Calculated properties

With r2SCAN+U, we obtain for BaMn3Cr4O12 (space group Im-3, #204) a calculated band gap of 0.00 eV.

With r2SCAN+rVV10, we obtain for AgBi2TeS3 (space group R-3m) (remark: metallic, and in good metals electrons carry most of the heat) a B/G of 4.47, a longitudinal sound velocity vL of 3.31 km s⁻¹, a shear wave velocity of 1.37 km s⁻¹, an average speed of sound of 1.55 km s⁻¹, a Debye characteristic temperature of 154 K and a κ_min of 0.37 W m⁻¹ K⁻¹.

With DFT (r2SCAN), we obtain for HfRh4Zn2Al (space group P4/mmm) an elastic stiffness C11 of 327 GPa, an elastic stiffness C12 of 120 GPa, an elastic stiffness C13 of 158 GPa, an elastic stiffness C33 of 303 GPa, an elastic stiffness C44 of 106 GPa and an elastic stiffness C66 of 88.4 GPa.

With DFT (r2SCAN), we obtain for LaPt2Zn3 (space group C2/m, #12) an imaginary part of the interband dielectric function at 3 eV of 11 and an imaginary part of the interband dielectric function at 5 eV of 6.5.

Calculations on C3H8O6P2Zn (space group P21/c, #14) with r2SCAN+rVV10 yield a H–O nearest-neighbor distance of 0.99 angstrom, a H–C nearest-neighbor distance of 1.09 angstrom, a P–O nearest-neighbor distance of 1.51 angstrom and a Zn–O nearest-neighbor distance of 1.91 angstrom.

With DFT (r2SCAN), we obtain for Eu2MgTaO6 (space group P21/c, #14) a density of states at the Fermi energy including spin-orbit interaction of 1.02 per eV per atom.

Calculations on La2PdZn4Ge3 (space group P-4m2, #115) with DFT (r2SCAN) yield an electric field gradient Vzz at La of -6.36 ×10²¹ V/m², a (Vxx − Vyy)/Vzz at the La site of 0.46, a La NQCC (absolute value) of 31.7 MHz, a highest La NQR frequency of 6.64 MHz, an electric field gradient Vzz at Pd of -4.58 ×10²¹ V/m² and a (Vxx − Vyy)/Vzz at the Pd site of 0.00.

Calculations on Ta6Ru5Pt (space group Immm, #71) with DFT (r2SCAN) yield an intensity reflection coefficient at 450 nm of 57 %, an intensity reflection coefficient at 550 nm of 54 %, an intensity reflection coefficient at 633 nm of 52 % and an intensity reflection coefficient at 650 nm of 52 %.

Calculations on Y3FeTe (space group P21/m, #11) with r2SCAN+rVV10 yield a ρλ along the worst axis of 98.3 ×10⁻¹⁶ Ω m².

With r2SCAN+rVV10, we obtain for Y8Bi3AsTe4 (space group R-3m, #166) an intensity reflection coefficient at 450 nm of 32 %, an intensity reflection coefficient at 550 nm of 31 %, an intensity reflection coefficient at 633 nm of 27 % and an intensity reflection coefficient at 650 nm of 26 %.

With DFT (r2SCAN), we obtain for Ni3Ge2 (space group Pnma, #62) a ρλ along the worst axis of 21.3 ×10⁻¹⁶ Ω m².

With DFT (r2SCAN), we obtain for Ca2Cu3InGa4 (space group P-4m2, #115) (remark: metallic, and in good metals electrons carry most of the heat) a B/G of 2.24, a longitudinal sound velocity vL of 4.46 km s⁻¹, a shear wave velocity of 2.36 km s⁻¹, an average speed of sound of 2.64 km s⁻¹, a Debye characteristic temperature of 296 K and a κ_min of 0.73 W m⁻¹ K⁻¹.